Computed values

Formula; Symmetry; Case; Functional; Remark; Result
sapphire (Al2O3); -; C_Al-Zn_Al complex, charge +2, spin 1, about C1 symmetry, nucleus: Al with 6 O at 1.79 to 2.00 Å, 3.32 Å from the atom with the most spin; r2SCAN on HSE06 geometries; the isotropic part lacks core polarization; "isotropic hyperfine parameter a for ²⁷Al -13.0 MHz; ²⁷Al anisotropic hyperfine constant b (A∥ = a + 2b) 0.49 MHz"
(0001)-oriented wurtzite-type Al0.86B0.14N between Ru(0001) electrodes at zero bias; -; 8 cation planes thick, ordered alloy with zigzag chains of the rarer cation, hcp Ru strained to fit the film, single domain; RPBE on r2SCAN+rVV10 geometries; "the same calculation in HSE06 missed its lab check; an interface reacted"; "electron Schottky barrier height with polarization pointing away from the interface 2.52 eV; n-type Schottky barrier with polarisation pointing towards the interface 3.15 eV; depth of the valence-band maximum below the electrode Fermi level (P away from the interface) 2.08 eV; hole barrier height for polarization directed toward the interface 1.45 eV"
m-ZrO2; -; N_O, on the O site with 3 Zr neighbours at a mean 2.09 Å, net spin 1 μB at charge +4 and 0 μB at charge +3, in a metastable form at charge +3; DD-r2SCAN; "it has rearranged away from the named sites; one charge is never the lowest (negative U); the host also self-traps holes; such values missed their lab check"; "vertical emission energy for radiative hole capture at charge state +3 0.42 eV; Franck-Condon photoionization energy for hole release from charge +4 4.04 eV"
amorphous In-Ga-Zn oxide (In:Ga:Zn = 2:3:1); -; "O atom (bonded to 2 Ga and 1 Zn; to 2 Ga without the defect; 3.92 Å from the defect) at an O vacancy (charge +2; the missing O was bonded to 2 In, 1 Ga and 1 Zn; nearest metals In at 2.0 Å, Zn at 2.0 Å, In at 2.4 Å, Ga at 2.6 Å and Ga at 3.6 Å)"; DFT-r2SCAN; "such values missed their lab check; a learned potential made the glass"; "¹⁷O C_Q -6.43 MHz; EFG asymmetry parameter η 0.56"
bare Ag(111); -; ordered monolayer of the carboxylic acid C12H22O2 (R-COOH → RCOO* + ½ H2, R = undec-10-enyl), 5.56 molecules per nm², 2 per cell; optB88-vdW on rev-vdW-DF2 geometries; "this kind of calculation missed its lab check; such changes were mostly too negative; noisy by about 0.05 eV"; coating-induced work function change 0.08 eV
the aqueous cleavage of the Zr-O bond of ZrF3-OZr(OH)3 (a cluster model of ZrO2) by H3PO4; -; 3 further explicit waters, etchant at 1 mol/L, a path on which the metal first binds the new group; ωB97M-V/C-PCM//B3LYP-D4; "this method missed its lab check; the change with temperature is unreliable; the metal has fewer neighbors than in many solids, so may react far more easily than its film; the metal may hold too few waters; ωB97M-V's barriers on metals are below measured ones; forms with a further bridge, which can be much lower, were left out"; "log10 of the Eyring rate constant per bond (s⁻¹) at 80 °C and 1 M etchant 4.5; log10 of the Eyring rate constant per bond (s⁻¹) at 160 °C and 1 M etchant 6.0"
isolated Co(ads) at step B (triangular microfacet) of Os(0001); -; -; RPBE; -; energy at the lower step edge relative to the terrace -0.428 eV
the aqueous cleavage of the Si-N bond of Si(NH2)2(OH)-NHSiH3 (a cluster model of silicon nitride) by HF2⁻; -; 4 further explicit waters, etchant at 1 mol/L, associative path; r2SCAN-D4/SMD//B3LYP-D4; this method missed its lab check; "relative Gibbs energy of the pre-reactive complex (25 °C, separated reactants as zero) -0.6 kJ/mol; ΔG‡(TS1) vs. separated reactants (Si–F formation, 25 °C) 25.8 kJ/mol; Gibbs free energy of the first intermediate (adduct) relative to the separated reactants at 25 °C -40.8 kJ/mol; ΔG of TS2 vs. separated reactants (H transfer, 25 °C) 20.7 kJ/mol; second-intermediate free energy referenced to the free reactants (adduct, 25 °C) 20.7 kJ/mol; free energy of adduct intermediate IM3 with respect to the isolated reactants at 25 °C 1.1 kJ/mol"
gas-phase dissociative ionization e⁻ + PtCl2(PMe3) → PtCl2⁺ + PMe3 + 2 e⁻; -; -; r2SCAN-D4//ωB97X-D3(BJ); not checked against measurements; thermochemical threshold at 0 K 13.39 eV
gaseous MoCpF2; -; name: (cyclopentadienyl)difluoromolybdenum; G0W0@ωB97X-D3(BJ)//ωB97X-D3(BJ); "not checked against measurements; a ground state's spin is unsure"; "vertical ionization energy from occupied level 7 (counted from the HOMO, degenerate levels as one) 10.8 eV; vertical ionization energy from occupied level 8 (counted from the HOMO, degenerate levels as one) 12.3 eV; vertical ionization energy from occupied level 9 (counted from the HOMO, degenerate levels as one) 12.9 eV; vertical ionization energy from occupied level 10 (counted from the HOMO, degenerate levels as one) 13.2 eV; vertical ionization energy from occupied level 11 (counted from the HOMO, degenerate levels as one) 13.5 eV; vertical ionization energy from occupied level 12 (counted from the HOMO, degenerate levels as one) 14.0 eV"
amorphous Ga2O3; -; "O atom (bonded to 3 Ga; 2.59 Å from the defect) at an O vacancy holding one H (charge -1; as H on metal; the missing O was bonded to 3 Ga; nearest metals Ga at 1.5 Å, Ga at 1.8 Å, Ga at 2.2 Å, Ga at 3.3 Å and Ga at 3.4 Å)"; HSE06 on r2SCAN geometries; "such values missed their lab check; a learned potential made the glass; metals trap two of the electrons"; ¹⁷O C_Q 5.87 MHz
HfSiO4; I41/amd; interstitial Pd; DFT-HSE06; "a lower state may be missing; this method missed its lab check on levels"; "zero-phonon line energy E_ZPL for capture of an electron by the defect with charge +1 3.69 eV; Franck-Condon shift d_FC for capture of an electron by a center of charge +1 1.25 eV; average vibrational quantum for electron capture by a centre of charge +1 70 meV; lower-bound estimate of the Huang–Rhys parameter S for electron trapping in charge state +1 17.8; classical barrier for nonradiative electron capture in the +1 charge state 1.19 eV; emission peak energy for radiative electron capture in charge state +1 2.44 eV"
Ag_i in amorphous AlN; -; charge +1, mean over cells; PBEsol on r2SCAN geometries; "not checked against measurements; a learned potential made the glass; a lower path may be missing"; energy barrier to migrate 10 Å from the most stable site 2.75 eV
Si; Fd-3m, cubic; Pd substituting for Si at the 30° Shockley partial, Burgers vector 1/6⟨112⟩, line along ⟨110⟩, glide plane (111), core structure: glide set, with its core atoms paired along the line, one defect per 15.4 Å of line; DFT-r2SCAN; this method missed its lab check; "E_b to the dislocation (E_b > 0 attractive), E_F − E_VBM = 0.14 eV 1.10 eV; E_b to the dislocation (E_b > 0 attractive), E_F − E_VBM = 0.73 eV 1.31 eV"
amorphous InGaZnO4 with a low mass density of 5.24 g cm⁻³; -; "In atom (bonded to 5 O; 3.12 Å from the defect) at interstitial H (charge +1; as a hydroxyl; nearest metals Ga at 2.4 Å, Ga at 2.6 Å, In at 2.8 Å, In at 3.1 Å and Zn at 3.3 Å)"; DFT-r2SCAN; "such values missed their lab check, which had only other elements; a learned potential made the glass; includes a lasting rearrangement of the glass"; "¹¹⁵In NQCC (C_Q) 231 MHz; EFG asymmetry parameter η 0.67"
α-cristobalite SiO2(101) with 4.9 single silanols per nm²; -; "band of the bend of OH bonded to Si (mixed with the Si-O stretch of OH bonded to Si; motion of the slab's own bonds; one mode per cell) at the reacting site after the step Hf-O-H* + SiMe3(NMe2) → Hf-O-SiMe3* + HNMe2 (earlier: HfCl4 binds at O-H and loses Cl as HCl, then H2O replaces the grafted group's Cl with OH, releasing HCl (three times)), 1.6 nm² cell"; r2SCAN+rVV10; the product may have lower forms; contrib. of named motion to band 53 %
Al1 N1; P63mc, hexagonal; (0001) surface, wurtzite structure, 19.9 Å slab, with a stepped cut in a cell of 6.21 × 6.21 Å at 60°, on one of the slab's two faces, for the Al atom 0.19 Å below the outermost atom; DFT-r2SCAN; may depend on the slab's thickness; "partial charge from Bader analysis 2.38 e; nearest Al–N separation 1.799 Å"
Rh1 Si1; Pnma, orthorhombic; Y_Rh; DFT-r2SCAN; -; "Bader charge on Y 1.57 e; Y site moment, m(Y) 0 Bohr magnetons; relaxation volume 15.4 Å^3; nearest Y–Si separation 2.68 Å; nearest Y–Rh separation 2.82 Å"
ZrSSe (S-Zr-Se from the bottom) on SnSe2 bilayer midway between AbC AbC and AbC BcA stacking; -; sites lettered from the bottom, anions in capitals, strained to a common lattice; HSE06-D3(BJ) on r2SCAN+rVV10 geometries; "not checked against measurements; sensitive to the layer spacing, which this method didn't relax"; total energy referenced to the AbC AbC stacking order 31.83 meV per unit cell
gas-phase ion-pair formation e⁻ + SbMe2(OiPr) → SbMe(OiPr)⁺ + CH3⁻ + e⁻; -; -; PBE0-D3(BJ)//ωB97X-D3(BJ); not checked against measurements; thermochemical threshold at 0 K 9.55 eV
amorphous In-Zn-O with In:Zn = 1:5; -; "O atom (bonded to 1 In and 3 Zn; 3.49 Å from the defect) at an O vacancy holding one H (charge +1; as H on metal; the missing O was bonded to 2 In and 2 Zn; nearest metals Zn at 2.0 Å, In at 2.2 Å, Zn at 2.3 Å, In at 2.4 Å and In at 2.8 Å)"; DFT-r2SCAN; "not checked against measurements; a learned potential made the glass; without the cell's charged background, about 0.2 eV higher per unit of positive charge; with the core hole its sign may differ"; "initial-state contribution to the O 1s binding energy shift from the average over O atoms in the defect-free film 0.02 eV; initial-state oxygen 1s core-electron binding energy minus that of the same atom without the defect 0.02 eV"
conversion of adsorbed HCOOH to adsorbed COOH plus adsorbed hydrogen on Ru(10-15) covered beforehand by 2.2 TMM per nm²; -; 1.35 nm² cell, tmm: trimethylenemethane; harmonic transition-state theory on optB88-vdW//rev-vdW-DF2; "the same calculation in rev-vdW-DF2 missed its lab check on clean surfaces' barriers; the layer has a lower arrangement that the search missed; the barrier may be too high, as the path starts above the reactants' lowest state; counts from the reactant's rearranged layer; the top may be too high, as its layer is in a higher form than the reactant's; the search may have missed a lower arrangement of the layer; any barrier to entering the layer is left out"; log10 of the reactive sticking coefficient at 300 °C, neglecting site blocking by the layer 0.0
BBr3 + GeH4 → BHBr2 + GeH3Br (gas-phase ligand exchange); -; -; ωB97M-V//ωB97X-D3(BJ); not checked against measurements; "enthalpy change from reactants to products at 298 K -11.6 kJ/mol; ΔG of reaction at 100 °C and 1 bar -21.0 kJ/mol; ΔG of reaction at 200 °C and 1 bar -23.5 kJ/mol; ΔG of reaction at 300 °C and 1 bar -26.0 kJ/mol; ΔG of reaction at 400 °C and 1 bar -28.5 kJ/mol"
amorphous Si3N4 with NH2 and NH surface densities of 4.3 and 4.3 nm⁻²; -; etch step (*N)3Si(NH2) + HF(g) → (*N)2SiF(NH2) + *NH (HF breaking the Si-N back bond, with a neighbouring group of the surface as the proton's relay), at the Si that starts bonded to N at 1.72, N at 1.75, N at 1.77 and N at 1.77 Å, whose 1.77 Å bond breaks, 1.16 nm² cell; rev-vdW-DF2//r2SCAN+rVV10; "r2SCAN+rVV10 missed its lab check on barriers; a barrierless path may exist; a higher saddle may lie on the way; its edge-sharing tetrahedra may be unusually reactive; one patch of a glass that a learned potential made; one site of one small amorphous model; the saddle covers only a later part of the step; the surface is metastable, as it has a lower form"; "activation energy from the adsorbed state 2.16 eV; relative TS energy (separated reactants = 0) 1.18 eV"
chlorine loss from adsorbed SiHCl (SiHCl* → SiH* + Cl*) on the Ni/Si-terminated NiSi(010) slab with bulk axes b < a < c; -; -; harmonic transition-state theory on RPBE//rev-vdW-DF2; the saddle is mainly another motion than the bond's breaking; "lg(k_fwd/s⁻¹) at 200 °C 7.8; lg(k_fwd/s⁻¹) at 300 °C 8.7; lg(k_fwd/s⁻¹) at 400 °C 9.3; base-10 logarithm of the per-site reverse rate constant in s⁻¹ at 300 °C and unit coverages 7.8"
Si diffusion along the Σ13 (431)[-111] STGB in bcc Mo; -; -; DFT-PBEsol; the same calculation in r2SCAN missed its lab check; "energy difference between substitutional Si and the most stable state of Si there 0.00 eV; relative energy of the substitutional Si–vacancy pair on Mo sites, referenced to the most stable Si state there 1.52 eV; E(Si interstitial or interstitialcy) − E(most stable Si state there) 1.08 eV"
transition state of the gas-phase ligand exchange MoO2(acac)2 + Al(CH3)3 → MoO2(acac)(CH3) + Al(acac)(CH3)2; -; "singlet path; acac: acetylacetonate"; ωB97X-D3(BJ); -; "magnitude of the imaginary vibrational frequency 46 1/cm; Hirshfeld charge of the first reactant fragment 0.31 e"
bare Ni(111); -; ordered monolayer of the phosphonic acid C11H25O4P (R-PO(OH)2 → RPO3H* + ½ H2, R = 11-hydroxyundecyl), 4.81 molecules per nm², 1 per cell; r2SCAN+rVV10 on rev-vdW-DF2 geometries; not checked against measurements; "per-molecule reaction energy ΔE_r (from the uncoated surface and gaseous reactant, ΔE_r < 0 favorable) -2.81 eV; work function of the unfunctionalized surface 5.02 eV"
Ge(100)(2×1) with 0.5 ML OH and 0.5 ML H paired on each dimer, with OH confined to one side of the row; -; O atom (bonded to 2 Ge of the surface) of reacted O3 (split into O (on Ge) and O2 (on Ge)), coverage 0.78 per nm²; HSE06 ΔSCF on r2SCAN+rVV10 geometries; other products may be lower; O 1s binding energy (referenced to the vacuum level of the adsorbate-free surface, calibrated to one measured line) 535.02 eV
C on Si's site near the interface of SiO2 on the polar faces of 4H-SiC; -; 1.4 Å into the 4H-SiC from interface 2, the C face, (000-1), of 4H-SiC against SiO2; HISS; "one site in one model; a metastable level in HSE06; the same calculation in HSE06 missed its lab check"; (+1/0) charge transition level above the VBM of 4H-SiC 0.20 eV
Li-Sc co-doped h-BN-like ZnO (16.7% Li, 16.7% Sc of cation sites), constrained to be planar; -; stress-free, one quasi-random Zn32Li8Sc8O48 cell; r2SCAN+rVV10; not checked against measurements; ΔE vs. wurtzite (B4) 20.2 meV per formula unit
P63mc phase of GaN incorporating 1.2×10²¹ P atoms per cm³ in place of 2.78% of its N atoms; -; periodic array of neutral dopants, at the undoped r2SCAN lattice, site symmetry 3m; DFT-r2SCAN; not checked against measurements; "mean radius R_1 of the first coordination shell of P 2.187 Å; shortest nearest-neighbour bond length at the phosphorus atom 2.182 Å; max. P NN distance 2.203 Å; off-centre displacement of phosphorus 0.03 Å; mean radius R_1 of the replaced atom's first coordination shell in the dopant-free host 1.948 Å"